Calculated properties

According to r2SCAN, GaZn<sub>2</sub>AgSe<sub>4</sub> [I-42m, #121] has a conduction-band Fröhlich electron–phonon coupling constant of 0.307, an electron polaron binding energy of 8.9 meV, a polaron mass for electrons of 0.12 m_0, a Fröhlich coupling constant α for holes of 0.731, an E<sub>b</sub> (hole polaron) of 21 meV and an average energy of the polar longitudinal-optic modes of 29 meV.

According to HSE06, distrontium divanadate [C2/m, #12] has an electronic dielectric constant of 3.15, an index of refraction of 1.77, a Δn of 0.046, a below-gap reflectance of 0.078 and an electronic polarisability of 18.0 Å³ per formula unit.

According to HSE06, Ru<sub>3</sub>Zr<sub>2</sub>Sb<sub>2</sub> [R3m, #160] has an electronic dielectric constant of 20.3, an index of refraction of 4.50, a Δn of 0.087, a below-gap reflectance of 0.405 and an electronic polarisability of 26.6 Å³ per formula unit.

According to r2SCAN, ScAsO<sub>3</sub> [C2/c, #15] (remark: without LO-TO splitting) has a highest phonon wavenumber at q = 0 (without LO–TO splitting) of 756 1/cm.

At the r2SCAN level, disodium disilicate [P2<sub>1</sub>/c, #14] shows a mean on-site interatomic force constant (IFC) for Na of 57 N/m, a mean on-site interatomic force constant (IFC) for Si of 768 N/m and a mean on-site interatomic force constant (IFC) for O of 345 N/m.

According to r2SCAN, ordered MgSe<sub>0.75</sub>S<sub>0.25</sub> [Pm-3m, #221] (remark: without LO-TO splitting) has a highest phonon wavenumber at q = 0 (without LO–TO splitting) of 237 1/cm.

According to r2SCAN+U, CoMg<sub>5</sub>O<sub>6</sub> [C2/m, #12] (at 600 K) has a cubic-to-harmonic force ratio in percent at classical thermal displacements of 18 and a percent of heat-carrying phonon scattering due to four-phonon processes of 13.

At the r2SCAN and r2SCAN+rVV10 level, SnPdS<sub>3</sub> [C2/m, #12] shows a low-frequency dielectric constant of 9.0.

At the r2SCAN+rVV10 and r2SCAN level, wurtzite magnesium telluride (remark: signs depend on the cell's orientation) shows a piezoelectric constant d15 of -9.8 pC/N, a piezoelectric constant d31 of -3.6 pC/N and a piezoelectric constant d33 of 7.3 pC/N.

According to r2SCAN, Sr2Ag2TeSeF2 [P4mm] (remark: without LO-TO splitting) has a highest phonon wavenumber at q = 0 (without LO–TO splitting) of 275 1/cm.

At the r2SCAN level, Zn<sub>3</sub>TeS<sub>2</sub> [Cc, #9] shows a refractive index n for polarisation along θ = 55° from z, φ = 0° from x of 2.511, a refractive index for light polarized along the b axis of 2.516 and a refractive index n for polarisation along θ = 35° from z, φ = 180° from x of 2.527.

At the r2SCAN level, AuKO [I4/mmm, #139] (at 300 K) shows a phononic part of the thermal conductivity of 2.2 W/m-K, an isotope-pure lattice thermal conductivity (LTC) of 2.2 W/m-K, a lattice contribution to the thermal conductivity with 100 nm grains of 1.5 W/m-K, a lattice thermal diffusivity of 1.3 mm²/s, a volumetric specific heat at constant volume of 1.69 MJ/(m³ K) and a heat-capacity-weighted anharmonic linewidth-to-frequency ratio in percent of 3.2.

According to r2SCAN+U, FeMg<sub>2</sub>AsO<sub>6</sub> [R3, #146] (remark: without LO-TO splitting) has a highest phonon wavenumber at q = 0 (without LO–TO splitting) of 730 1/cm.

According to r2SCAN+U+rVV10 and HSE06, C<sub>4</sub>H<sub>6</sub>NiO<sub>6</sub> [P2<sub>1</sub>/c, #14] has a highest polar LO phonon frequency of 3220 1/cm.

According to r2SCAN, Sc6ReO12 [R-3] has a mean on-site interatomic force constant (IFC) for Sc of 240 N/m, a mean on-site interatomic force constant (IFC) for Re of 620 N/m and a mean on-site interatomic force constant (IFC) for O of 206 N/m.

According to r2SCAN, Mg3Ni2Al [Fd-3m] has a plasma energy ħω_p of 4.5 eV, a r.m.s. band velocity at the Fermi level of 0.56 ×10⁶ m/s, a N(E<sub>F</sub>) for both spins of 0.38 per eV per atom, a λ of 0.17, a transport electron-phonon coupling constant of 0.18 and a phonon energy ħω where cumulative λ<sub>tr</sub>(ω) reaches λ<sub>tr</sub>/2 of 21 meV.

At the r2SCAN level, TiCoP [Pnma] (remark: without LO-TO splitting) shows a highest phonon wavenumber at q = 0 (without LO–TO splitting) of 436 1/cm.

According to r2SCAN, Li2O [P42/mnm] has a highest polar LO phonon frequency of 780 1/cm.

At the r2SCAN level, AuBaSF [Cmme, #67] shows a mean on-site interatomic force constant (IFC) for Ba of 88 N/m, a mean on-site interatomic force constant (IFC) for Au of 110 N/m, a mean on-site interatomic force constant (IFC) for S of 119 N/m and a mean on-site interatomic force constant (IFC) for F of 57 N/m.

At the r2SCAN + spin-orbit coupling level, MoIn<sub>2</sub>O<sub>6</sub> [P4<sub>2</sub>/mnm, #136] (remark: The undoped crystal's own electrons and holes change the coefficient by 10 μV/K or more up to 10¹⁸ per cm³ at 900 K, and the second set's often at heavier doping and lower temperature too. Those values hang on the gap, and on giving electrons and holes the same relaxation time. r2SCAN usually makes a gap too narrow. HSE06 gives these bands a gap of 2.32 eV) shows an a-axis electrical conductivity per relaxation time σ/τ of the undoped material at 900 K of 0.0012 ×10¹⁸ per Ω m s and an undoped conductivity σ along lattice vector c divided by scattering time τ at 900 K of 0.0027 ×10¹⁸ per Ω m s.

According to r2SCAN, ordered ZnSiSb<sub>0.5</sub>As<sub>1.5</sub> [C2, #5] (remark: signs depend on the cell's orientation) has a piezoelectric constant d34 of 1.4 pC/N and a piezoelectric constant d36 of 0.5 pC/N.

According to r2SCAN, orthorhombic LaGaO3 [Pnma] has a vib. free energy (50 K) of 58 meV/atom, a vib. free energy (100 K) of 56 meV/atom, a vib. free energy (200 K) of 46 meV/atom, a vib. free energy (298 K) of 28 meV/atom, a vib. free energy (600 K) of -66 meV/atom and a vib. free energy (1000 K) of -247 meV/atom.

According to r2SCAN, Al<sub>2</sub>Nb<sub>3</sub>N [P4<sub>1</sub>32, #213] has a Nb RMS displacement per axis at 298 K of 0.056 Å, an Al RMS displacement per axis at 298 K of 0.067 Å and a N RMS displacement per axis at 298 K of 0.065 Å.

At the r2SCAN level, iron monogermanide [C2/m, #12] (at 600 K) shows a median phonon mean free path for heat conduction of 4.6 nm, a median group velocity of heat-carrying phonons of 2.4 km s⁻¹ and a median lifetime of the phonons responsible for heat conduction of 2.1 ps.